formula; symmetry; case; functional; remark; result
LiNbO3-type LiTaO3; -; Pd_Li center; r2SCAN; -; "distance from the Pd atom to its nearest neighbour, O (charge +3) 1.99 Å; displacement of the Pd atom from the lattice site (charge +3) 0.28 Å; distance from the Pd atom to its nearest neighbour, O (charge +2) 2.04 Å; displacement of the Pd atom from the lattice site (charge +2) 0.22 Å; distance from the Pd atom to its nearest neighbour, O (charge +1) 2.17 Å; displacement of the Pd atom from the lattice site (charge +1) 0.12 Å"
O4 Sn1 Zn2; No. 91; Pd_Zn center, at the 4a Wyckoff position with 6 O nearest neighbours, average distance 2.13 Å; r2SCAN; -; "distance from the Pd atom to its nearest neighbour, O (charge +2) 2.01 Å; displacement of the Pd atom from the lattice site (charge +2) 0.13 Å; distance from the Pd atom to its nearest neighbour, O (charge +1) 2.05 Å; displacement of the Pd atom from the lattice site (charge +1) 0.12 Å; distance from the Pd atom to its nearest neighbour, O (charge 0) 2.07 Å; displacement of the Pd atom from the lattice site (charge 0) 0.13 Å"
Hf1 O4 Zr1; No. 4; Pd_Zr center, atomically ordered alloy; r2SCAN; this charge state isn't settled; "distance from the Pd atom to its nearest neighbour, O (charge +4) 1.95 Å; displacement of the Pd atom from the lattice site (charge +4) 0.49 Å; distance from the Pd atom to its nearest neighbour, O (charge -2) 2.01 Å; displacement of the Pd atom from the lattice site (charge -2) 0.31 Å"
ferroelectric LiNbO3; -; Pd_i center; r2SCAN; "the guest may have taken a host atom's site; this charge state isn't settled"; distance from the Pd atom to its nearest neighbour, O (charge +5) 1.95 Å